transition-state theory on optB88-vdW//r²SCAN+rVV10 run on W(110) (clean surface), reaction EtI → C2H5* + I* (EtI = iodoethane), 1.13 nm² surface unit cell, gas-phase pressure of 10 Pa (remark: r2SCAN+rVV10 missed its lab check on sticking probabilities; with estimated vibrations) finished: Arrhenius parameter Ea for the rate constant from the adsorbed state at 250 °C = 0.16 eV, log10 of the first-order rate constant for reaction of the adsorbed species, in s⁻¹, at 250 °C = 12.1, log10 of the back-reaction rate constant in s⁻¹ at 250 °C = -5.0, log10 of the reaction probability at 250 °C = 0.0
transition-state theory on HSE06-D3(BJ)//r²SCAN+rVV10 run on non-crystalline Al2O3 with 7.2 surface OH groups per square nanometer, reaction O-H* + MoOCl4 → O-MoOCl3* + HCl at a full inhibitor layer of (dimethylamino)trimethylsilane (bound by SiMe3(NMe2) + H* → SiC3H9* + C2H7N; 2.7 per nm²), less one molecule per cell,, 1.11 nm² surface unit cell, gas-phase pressure of 10 Pa (remark: not checked against measurements; one patch of a glass that a learned potential made; the slab has a lower form; with estimated vibrations) finished: Arrhenius parameter Ea for the rate constant from the adsorbed state at 400 °C = 0.03 eV, log10 of the first-order rate constant for reaction of the adsorbed species, in s⁻¹, at 400 °C = 12.0, log10 of the back-reaction rate constant in s⁻¹ at 400 °C = 6.1, log10 of the reaction probability at 400 °C = 0.0
transition-state theory on r²SCAN+rVV10 run on amorphous SiO2 with 4.1 OH per nm², reaction [C5H13O2Si]* + Ru(dmbd)(CO)3 → [C5H13O2Si]Ru(dmbd)(CO)2* + CO (Ru(dmbd)(CO)3 = tricarbonyl(2,3-dimethylbutadiene)ruthenium) at a full inhibitor layer of trimethoxy(propyl)silane (bound by Si(nPr)(OMe)3 + H* → SiC5H13O2* + CH4O; 2.8 per nm²), less one molecule per cell,, 1.45 nm² cell, gas at 10 Pa (remark: not checked against measurements; an unconfirmed saddle; one patch of a glass that a learned potential made; the slab has a lower form; with estimated vibrations) finished: Arrhenius parameter Ea for the rate constant from the adsorbed state at 250 °C = 2.05 eV, log10 of the prefactor of the reaction from the adsorbed state in s⁻¹ at 250 °C = 11.1, log10 of the first-order rate constant for reaction of the adsorbed species, in s⁻¹, at 250 °C = -8.7, log10 of the back-reaction rate constant in s⁻¹ at 250 °C = 11.4, log10 of the reaction probability at 250 °C = -19.5
transition-state theory on ωB97M-V//r²SCAN+rVV10 run on amorphous HfO2 with 6.7 OH per nm², reaction [C2F3O2]* + HfCp(NMe2)3 → NMe2* + [C2F3O2]Hf(C5H5)(NMe2)2* (HfCp(NMe2)3 = (cyclopentadienyl)tris(dimethylamido)hafnium) at a full inhibitor layer of CF3COOH (bound by CF3COOH + OH* → C2O2F3* + H2O; 4.2 per nm²), 1.19 nm² cell, gas at 10 Pa (remark: not checked against measurements; an unconfirmed saddle; one patch of a glass that a learned potential made; with estimated vibrations) finished: Arrhenius parameter Ea for the rate constant from the adsorbed state at 250 °C = 1.04 eV, log10 of the first-order rate constant for reaction of the adsorbed species, in s⁻¹, at 250 °C = 0.6, log10 of the back-reaction rate constant in s⁻¹ at 250 °C = 6.8, log10 of the forward rate per site in s⁻¹ at 250 °C, ignoring the reverse reaction = -8.0